Simulation summary

Sc3Pd2Hg3 (space group P-62m) / r²SCAN / formation enthalpy -0.7 eV atom⁻¹
Cu$_{3}$GeS$_{4}$ (space group I$\bar{4}$2m) / r²SCAN+rVV10 (remark: 40% if the elements aren't told apart) / area fraction of the dominant facet family in the Wulff shape 26 %
Sc$_{6}$Sb$_{5}$Se (space group C2/m) / r²SCAN+rVV10 / formation enthalpy -1.3 eV atom⁻¹
SrNdNi$_{2}$Ge$_{4}$ (space group Amm2) / r²SCAN (remark: 4f levels left out) / computed bandgap energy 0.0 eV